{"formula": "decomposition of adsorbed CF3C(O)2CC(CF3)O to adsorbed CC(CF3)O and adsorbed CF3C(O)O on the Rh(100) surface", "xc": "rev-vdW-DF2", "remark": "this method missed its lab check", "ETS − EIS, with the adsorbed reactant as initial state [eV]": 0.66}
{"formula": "gaseous Ti(CH2tBu)Cl2", "case": "name: dichloro(neopentyl)titanium", "xc": "ωB97M-V//ωB97X-D3(BJ)", "remark": "not checked against measurements", "EA_ad (rearranged anion structure) [eV]": 1.67}
{"formula": "HfO2", "sg": "Pca21", "case": "F on O's site next to Y on Hf's site, charge -1, spin 1/2, on the O site with 3 Hf at a mean 2.10 Å, about C1 symmetry, nucleus: Hf with 7 O at 2.06 to 2.25 Å, 3.15 Å from the atom with the most spin", "xc": "HSE", "remark": "this charge is never the stable one; the electron may be partly the host's own", "spin-up minus spin-down electron count in the atom's Voronoi cell [electrons]": 0.222, "integrated s spin density inside the atomic PAW sphere [electrons]": 0.001, "site-projected net spin of p character (PAW sphere) [electrons]": 0.004, "d-projected spin magnetization within the atom's PAW sphere [electrons]": 0.174}
{"formula": "α-cristobalite SiO2(101) surface with 2.4 OSi(CH3)3 and 2.4 OH groups per nm²", "case": "surface Si atom (bonded to O and 2 C, and to S of the adsorbate; 1.4 Å below the adsorbate-free surface's top heavy atom) beside reacted atomic S (turned into CH3S (with CH3 from the slab, on Si)), 0.61 nm⁻² coverage", "xc": "r²SCAN ΔSCF on r²SCAN+rVV10 geometries", "remark": "its lab check passed, but had no case like this; one of several forms of this termination; other products may be lower", "Si 2p3/2 BE (vs. E_vac of the adsorbate-free surface, one-point calibration to experiment) [eV]": 106.00, "binding energy offset of the silicon 2p3/2 photoemission peak from the substrate's own peak [eV]": -1.84, "ΔBE_initial(Si 2p3/2) vs. substrate peak [eV]": -1.33, "screening component of the substrate-referenced silicon 2p3/2 binding-energy shift [eV]": -0.51}
{"formula": "hexagonal MoC", "sg": "P-6m2, no. 187", "case": "W impurity, chemical potentials bounded by the elemental phases or spontaneous vacancy formation, competing compounds not considered", "xc": "PBEsol on r²SCAN geometries", "remark": "not checked against measurements", "activation energy for interstitial diffusion at equilibrium under Mo-rich conditions, referenced to the most stable site [eV]": 12.84, "activation energy for interstitial diffusion at equilibrium under C-rich conditions, referenced to the most stable site [eV]": 13.29}
{"formula": "loss of H⁺ from [ScCl(H2O)5]²⁺ to form [ScCl(OH)(H2O)4]⁺ in aqueous solution", "xc": "PBE0-D3(BJ)/SMD//B3LYP-D4 with no outer waters and a literature proton hydration energy", "remark": "the same calculation in ωB97M-V/SMD missed its lab check; the method's mean absolute error on like measurements is 4.1 log units", "ionisation constant pKa at 25 °C": 1.4}
{"formula": "amorphous Ga2O3", "case": "H atom (of a hydroxyl; nearest O at 0.991 and 1.68 Å; its O has Ga at 1.86 Å (which has 4 O), Ga at 1.91 Å (5 O)) at interstitial H (charge -1; as a hydroxyl; nearest metals Ga at 2.5 Å, Ga at 2.5 Å, Ga at 2.7 Å, Ga at 3.2 Å and Ga at 3.2 Å)", "xc": "HSE06 on r²SCAN geometries", "remark": "such values missed their lab check, which had only other elements; a learned potential made the glass; metals trap two of the electrons", "quadrupolar coupling C_Q(²H) [MHz]": 0.211, "electric-field-gradient (EFG) asymmetry η": 0.10}
{"formula": "hexagonal La2O3", "sg": "P-3m1, no. 164", "case": "N substitutional on O, M_tot = 2 μ_B at q = +3, M_tot = 1 μ_B at q = +2", "xc": "HISS", "remark": "one charge is never the lowest (negative U); such values missed their lab check", "vertical emission energy for radiative electron capture at charge state +3 [eV]": 2.43, "vertical photoionisation energy for electron release from charge state +2 [eV]": 5.26}
{"formula": "tetragonal (P42/nmc) HfO2 with Ca on 6.25% of the cation sites and Nb on 12.5% of the cation sites", "case": "stress-free, one quasi-random Hf26Nb4Ca2O64 cell", "xc": "r²SCAN", "remark": "the same calculation in r2SCAN+rVV10 missed its lab check; the tetragonal cell is distorted, and is tetragonal only on average", "energy difference from the polar Pca2_1 phase, E − E(Pca2_1) [meV per formula unit]": 33.3}
{"formula": "Ag(111) (clean surface)", "case": "ordered monolayer of the alkyne C14H26 (R-C≡CH → RCC* + ½ H2, R = dodecyl), 1-molecule cell, 4.63 molecules/nm²", "xc": "rev-vdW-DF2", "remark": "this kind of calculation missed its lab check; such tilts were far too large", "angle between the chain axis and the surface normal [degrees]": 39}
{"formula": "short-circuited IrO2(100)/Pca2_1-Hf0.5Zr0.5O2(001)/IrO2(100) heterostructure with each electrode terminated by its O plane", "case": "8 cation planes thick, ordered alloy, rutile IrO2 strained to fit the film, abrupt single-domain model, polarization counted from cubic fluorite, with 1 O added for each outermost cation at its top interface", "xc": "TASK on r²SCAN+rVV10 geometries", "remark": "not checked against measurements; carriers spilled into the film in r2SCAN+rVV10, so barriers and fields reflect a pinned band edge, not the interface", "difference in average electron barrier height of the two interfaces (polarization up minus down) [eV]": 1.71}
{"formula": "the reaction SiHCl2* → SiCl2* + H* on Ni/Si-terminated NiSi(010) (axes b < a < c)", "xc": "harmonic transition-state theory on r²SCAN+rVV10//rev-vdW-DF2", "remark": "the same calculation in rev-vdW-DF2 missed its lab check on barriers", "log10 of the forward rate coefficient in s⁻¹ at 200 °C": 9.0, "log10 of the forward rate coefficient in s⁻¹ at 300 °C": 9.9, "log10 of the forward rate coefficient in s⁻¹ at 400 °C": 10.4, "log10 of the reverse rate constant in s⁻¹ at 300 °C, per site at unit coverages": 3.0}
{"formula": "bare Cu2O(111) surface", "case": "surface Cu atom (bonded to H and O, and to Si of the adsorbate; 0.7 Å below the adsorbate-free surface's top heavy atom) beside reacted trisilylamine (split into H8NSi3 (on Cu and O) and H (on Cu)), 0.81 nm⁻² coverage", "xc": "PBEsol ΔSCF on r²SCAN+rVV10 geometries", "remark": "its lab check passed, but had no case like this; another termination may be more stable; the surface is metastable, as it has a lower form; other products may be lower; less sure for a transition metal in a compound", "binding energy offset of the copper 2p3/2 photoemission peak from the substrate's own peak [eV]": 0.59}
{"formula": "hexagonal Ti2AlC", "sg": "P6_3/mmc, no. 194", "case": "Ge diffusion via vacancies, occupying the Al lattice site, associated with a missing Al atom", "xc": "r²SCAN", "remark": "this method missed its lab check", "activation energy of diffusion at a fixed vacancy concentration [eV]": 0.76}
{"formula": "2-atom Cu cluster on CH3-covered Si(111) with full coverage of one CH3 on each top-layer Si atom", "case": "minimum-energy configuration found, non-reacted with the surface", "xc": "r²SCAN+rVV10", "remark": "this method missed its lab check; an atom lies within the surface; may include a change of the surface itself; the lowest form lies wholly beneath the top layer; a much lower form may have been missed; the flat form isn't level", "Eb/n relative to isolated adatoms (positive = attractive) [eV]": 0.03, "dissociation energy for loss of one atom as an isolated adatom [eV]": 0.05, "formation energy per metal atom (reference: bulk metal) [eV]": 1.85, "per-atom atomisation energy of the adsorbed cluster into gas-phase atoms, leaving the clean slab [eV]": 2.29}
{"formula": "rhombohedral ZnInGaO4", "sg": "R3m, no. 160", "case": "Ca substitutional on In, modeled as ordered, q = -1 defects at 1E20/cm³, 300 K, single-mode relaxation-time approximation, no phonon scattering by electrons or holes", "xc": "r²SCAN + T-matrix and Boltzmann transport", "remark": "this method missed its lab check on dopants that give free carriers; the defect's scattering is probably a little low; the real, disordered material conducts heat much less well", "phonon mean free path ℓ at which the normalised accumulated κ is 50% [nm]": 170}
{"formula": "amorphous indium gallium zinc oxide with an atomic ratio of In:Ga:Zn = 3:1:1", "case": "O atom (bonded to 2 In, 1 Ga and 1 Zn; 2.62 Å from the defect) at an O vacancy holding two H (charge +2; as one H on metal and a hydroxyl; the missing O was bonded to 1 In and 2 Ga; nearest metals Ga at 1.9 Å, Ga at 2.2 Å, In at 2.8 Å, In at 3.4 Å and In at 3.5 Å)", "xc": "r²SCAN", "remark": "such values missed their lab check; a learned potential made the glass", "oxygen-17 quadrupolar coupling C_Q [MHz]": -2.76, "electric-field-gradient (EFG) asymmetry η": 0.12}
{"formula": "abstraction reaction Ga(C2H5)3 + Br → Ga(CH3CH)(C2H5)2 + HBr in the gas phase", "xc": "r²SCAN-D4//ωB97X-D3(BJ)", "enthalpy of reaction at 298 K [kJ mol⁻¹]": 6.3}
{"formula": "gas-phase protolysis Pt(CH3)2(cod) + HBr → Pt(CH3)(cod)Br + CH4", "case": "cod: 1,5-cyclooctadiene", "xc": "ωB97X-D3(BJ)", "activation entropy at 298 K and 1 bar relative to the separated reactants on the singlet surface [J/(mol K)]": -150.7, "ZPE correction to the singlet barrier height measured from the isolated reactants [kJ mol⁻¹]": 2.0}
{"formula": "bond-breaking step HCHO* → CH2* + oxygen adatom on molybdenum (110) with a preadsorbed C6H6 density of 1.7 nm⁻²", "case": "simulation cell of 1.75 nm² in the surface plane", "xc": "harmonic transition-state theory on optB88-vdW//rev-vdW-DF2", "remark": "the same calculation in rev-vdW-DF2 missed its lab check on clean surfaces' barriers", "log10 of the forward rate coefficient in s⁻¹ at 200 °C": 8.9, "log10 of the forward rate coefficient in s⁻¹ at 300 °C": 9.7, "log10 of the forward rate coefficient in s⁻¹ at 400 °C": 10.2, "log10 of the reverse rate constant in s⁻¹ at 300 °C, per site at unit coverages": -5.4}
{"formula": "3C-SiC(001)-2x1, H-covered except at the site", "case": "reaction C2H2(g) → C2H2* (addition to dangling bonds; one C atom bonds to the bare site) at a bare Si atom, H on an adjacent Si, 1.52 nm² surface cell", "xc": "ωB97M-V//r²SCAN+rVV10", "remark": "not checked against measurements", "precursor-state adsorption energy before reaction (negative = bound) [eV]": -0.21, "energy change on going from the separated reactants to the product [eV]": -1.05}
{"formula": "aqueous-phase hydrolysis of the Ga-Sb linkage by H3O⁺ in the GaCl2(H2O)-SbH2 cluster representing GaSb", "case": "extra explicit H2O: 3, etchant: 1 mol/L, reaction type: hydrolysis", "xc": "LC-ωPBE-D3(BJ)/SMD//B3LYP-D4", "remark": "this method missed its lab check; the vibrations don't confirm a saddle; includes the metal's uptake of water; the metal may hold too few waters", "ΔG of TS2 vs. separated reactants (Ga–Sb cleavage, 25 °C) [kJ mol⁻¹]": 44.7}
{"formula": "reaction Cu(hfac)2* → Cu(hfac)* + hfac* on Al/Cu-terminated θ-CuAl2(101)", "case": "hfac: hexafluoroacetylacetonate", "xc": "harmonic transition-state theory on RPBE//rev-vdW-DF2", "remark": "the surface itself rearranges; the program warned about an electronic state; it probably has a faster way to split; no saddle was found on the path; further bonds break past the saddle", "log10 of the reverse rate constant in s⁻¹ at 300 °C, per site at unit coverages": 9.7}
{"formula": "SiH2I2* dissociation to SiHI2* and H* on N(CH3)2-precovered (3.7 nm⁻²), Si-terminated C54-TiSi2(111)", "case": "simulation cell of 1.36 nm² in the surface plane", "xc": "harmonic transition-state theory on r²SCAN+rVV10//rev-vdW-DF2", "remark": "the same calculation in rev-vdW-DF2 missed its lab check on clean surfaces' barriers; it may split as it lands", "log10 of the forward rate coefficient in s⁻¹ at 200 °C": 2.5, "log10 of the forward rate coefficient in s⁻¹ at 300 °C": 4.4, "log10 of the forward rate coefficient in s⁻¹ at 400 °C": 5.8}